DFT results

* tetragonal Ti2Ir (I4/mcm): LDA density of states within about 0.2 eV of the Fermi level 1.308 states/eV per atom
* TaNiSi4 (R-3m): HSE06 density of states within about 0.2 eV of the Fermi level 0.384 states/eV per atom
* cubic Y2CuAu (Fm-3m), fixed Y2CuGa cell: OFR2 density of states within about 0.2 eV of the Fermi level 0.559 states/eV per atom, mean Fermi velocity 4.893 10⁵ m/s
* cubic WV2 (Fd-3m): LDA density of states within about 0.2 eV of the Fermi level 0.561 states/eV per atom
* CsCl-type YIr: r2SCAN (remark: doubtful) density of states within about 0.2 eV of the Fermi level 0.213 states/eV per atom, mean Fermi velocity 2.310 10⁵ m/s, Drude plasma energy (mean over directions) 3.089 eV
* orthorhombic LaPdNi4 (Cmmm): HSE06 density of states within about 0.2 eV of the Fermi level 0.277 states/eV per atom, spin polarisation near the Fermi level -20.42 %, largest spin moment on one atom 0.818 μB
* tetragonal Zr4TiIn (P4/mmm): LDA density of states within about 0.2 eV of the Fermi level 1.095 states/eV per atom
* tetragonal Ba2IrZnN (P4/mmm): PBEsol+SOC density of states within about 0.2 eV of the Fermi level 0.459 states/eV per atom